Computed values

Crystal & Symmetry & Case & Theory & r2SCAN electron-phonon coupling constant λ including any spin-orbit correction \\
\hline
In4NiSr & Cmcm & - & linear response in r²SCAN & 0.35 \\
Dy3CS2 & C2/m & spin-orbit: if heavy & linear response in r²SCAN & 0.34 \\
In3Mg2Y & Pmmm & spin-orbit: if heavy & linear response in r²SCAN & 0.56 \\